DFT results

[harmonic transition-state theory on optB88-vdW//rev-vdW-DF2] the reaction P2* → 2 P* on Si-terminated IrSi(011) (axes b < a < c) (remark: the same calculation in rev-vdW-DF2 missed its lab check on barriers): lg(k_fwd/s⁻¹) at 200 °C = 3.4, lg(k_fwd/s⁻¹) at 300 °C = 5.0, lg(k_fwd/s⁻¹) at 400 °C = 6.2, log10(k_rev/s⁻¹) at 300 °C, per site at unit coverages = 11.1